First-principles data

At the GGA-PBEsol level, the Ta-Co compound TaCo3 (space group P63/mmc, hexagonal) shows a reflectance at 589 nm of 61.46 %, a refractive index at 589 nm of 4.830, an extinction coefficient at 589 nm of 4.017, a refractive index at 193 nm of 1.182 and an extinction coefficient at 193 nm of 2.738.
According to r²SCAN, MoCrSi2C4 (space group P3m1, trigonal) (remark: doubtful: it includes the strain energy of another functional's geometry) has a formation energy of 0.1 eV/atom.
According to r²SCAN, scandium copper oxide (ScCu3O6) (space group Cmmm, orthorhombic) (uniaxially strained by -1.5% along [010]) has a lattice constant a of 6.756 Å, a lattice constant b of 9.434 Å, a lattice constant c of 3.186 Å, a density of 5.423 g/cm³, a mean distance to the nearest neighbour of 1.892 Å and a shortest distance from Cu to its first shell of neighbours of 1.812 Å.
At the r²SCAN level, manganese boride (Mn3B) (space group I-42m, tetragonal) shows a formation energy of 0.0 eV/atom.
According to MACE-MPA-0 (machine-learned potential), U3Os2NiAl3 (space group P-62m) has an elastic constant C44 of 63.82 GPa, a Poisson's ratio (Hill average) of 0.319, a longitudinal speed of sound in a polycrystal of 4.048 km/s, a transverse speed of sound in a polycrystal of 2.088 km/s and an elastic Debye temperature of 265.3 K.
According to r²SCAN, Pb3SeTe2 (space group Cmmm, orthorhombic) (under 8 GPa pressure) has a longest distance from Pb to its first shell of neighbours of 3.699 Å and a change in volume of -12.69 %.
At the GGA-PBEsol level, the Co-Pt compound CoPt2 (space group I4/mmm, tetragonal) ((001) in-plane biaxial strain of -1%) (remark: doubtful) shows an energy relative to the unstrained cell of 3.683 meV/atom.
According to SevenNet-0 (machine-learned potential), the Ti-Mo-Ir-Ag compound TiMoIr4Ag2 (space group P-4m2, tetragonal) has an elastic constant C44 of 59.37 GPa, a Poisson's ratio (Hill average) of 0.398, a longitudinal speed of sound in a polycrystal of 4.498 km/s, a transverse speed of sound in a polycrystal of 1.850 km/s and an elastic Debye temperature of 250.7 K.
At the SevenNet-l3i5 (machine-learned potential) level, the Fe-Zn-Cd compound Fe3ZnCd2 (space group P4/mmm, tetragonal) shows a formation energy of 0.3 eV/atom.
According to GGA-PBEsol, AuCu2Ag (space group I-4m2) has a lowest optical phonon at the zone centre (negative if imaginary) of 116.6 cm⁻¹.
According to r²SCAN, LuTe (lutetium monotelluride) (space group P63/mmc, hexagonal) has a lattice constant a of 4.182 Å, a lattice constant c of 14.47 Å, a density of 9.174 g/cm³ and a mean distance to the nearest neighbour of 2.996 Å.
At the GGA-PBEsol level, kyanite (Al2SiO5) (space group P-1) (-2.4% uniaxial strain along [100], other dimensions held) shows a mean electron effective mass of 0.41 m_e.
At the GGA-PBEsol level, rhombohedral AlBiO3 (space group R3c, rhombohedral) ((10-10) in-plane biaxial strain of +2%) shows a mean electron effective mass of 0.38 m_e.
At the r²SCAN level, PdTe2 (palladium ditelluride) (space group P-3m1, trigonal) ((10-10) in-plane biaxial strain of +3%) shows a density of states within about 0.2 eV of the Fermi level of 0.461 states/eV per atom, a mean Fermi velocity of 5.929 10⁵ m/s, an energy relative to the unstrained cell of 10.70 meV/atom and a mean in-plane stress, positive in tension of 2.194 GPa.
According to MS-PBEl, the Mg-Ir-Ag-In compound MgIrAgIn (space group P42/mmc, tetragonal) has a calculated band gap of 0.0 eV.
At the r²SCAN+rVV10 level, SnGe6Se3Te4 (space group R3m) (+0.75% biaxial strain in the (0001) plane) shows a lattice constant a of 4.139 Å, a lattice constant c of 73.73 Å, a density of 5.928 g/cm³, a mean distance to the nearest neighbour of 2.787 Å, a shortest distance from Se to its first shell of neighbours of 2.693 Å and a longest distance from Se to its first shell of neighbours of 3.106 Å.
At the r²SCAN level, NbSn2 (space group Fddd) shows a bulk modulus of 104 GPa.
At the r²SCAN level, AuAg2Pt3Mg6Ba3 (space group Fmm2, orthorhombic) ((010) in-plane biaxial strain of -3%) shows an energy relative to the unstrained cell of 12.26 meV/atom and a mean in-plane stress, positive in tension of -2.714 GPa.
According to r²SCAN, Sr5Bi2OTe (space group P4/mmm) (at 4.5 GPa) has a lattice constant a of 4.832 Å, a lattice constant c of 11.76 Å, a density of 6.047 g/cm³, a mean distance to the nearest neighbour of 2.909 Å, a shortest distance from Te to its first shell of neighbours of 3.107 Å and a longest distance from Te to its first shell of neighbours of 3.417 Å.
At the optB88-vdW level, P3Se3O2 (space group I4/mmm, tetragonal) shows a density of states within about 0.4 eV of the Fermi level of 0.155 states/eV per atom.
At the GGA-PBEsol level, Ta3Ru2 (space group R-3m) shows a lowest optical phonon at the zone centre (negative if imaginary) of 27.48 cm⁻¹.
According to evGW0@r²SCAN, potassium zinc indium chloride (KZnInCl6) (space group P312, trigonal) has a calculated smallest direct gap of 6.904 eV.
At the r²SCAN+D4 level, carbon dioxide-III (space group Cmce, orthorhombic) (under 1 GPa pressure) shows a hole mass (harmonic mean over directions) of 2.477 m_e.
According to r²SCAN, Ag4Ge2S4TeSe (space group Cm, monoclinic) ((001) in-plane biaxial strain of +1%) has a volume of 25 Å³/atom.
According to TM, Bi6Se4S2Te3 (space group P-1, triclinic) (remark: doubtful: it includes the strain energy of another functional's geometry) has a formation energy of -0.3 eV/atom.
According to GGA-PBEsol, Ge5MoRh4 (space group P4/mmm, tetragonal) has a formation energy of -0.3 eV/atom.
At the HSE level, scandium iron silicide (ScFeSi) (space group Pnma, orthorhombic) shows a calculated band gap of 0.0 eV.
At the GGA-PBEsol level, the Mn-Fe-Co-Ga compound MnFeCo4Ga2 (space group R-3m, rhombohedral) (R-3m chemical order, 50% hetero-pairs) shows a calculated band gap of 0.0 eV.
At the HSE level, titanite-type CaGe2O5 (space group C2/c, monoclinic) shows an onset of strong absorption (10 per μm) of 5.978 eV, a reflectance at 589 nm of 8.454 %, a refractive index at 589 nm of 1.820, an extinction coefficient at 589 nm of 0.000, a refractive index at 193 nm of 2.125 and an extinction coefficient at 193 nm of 0.216.
At the HSE level, vanadium nickel silicide (VNiSi) (space group P63/mmc, hexagonal) shows a transverse speed of sound in a polycrystal of 3.498 km/s and an elastic Debye temperature of 515.3 K.
At the r²SCAN level, InGaAlN3 (space group I212121) shows a mean electron effective mass of 0.19 m_e.
According to HSE, lead cadmium zinc selenide (PbCd2ZnSe4) (space group P1, triclinic) has a calculated band gap of 1.8 eV.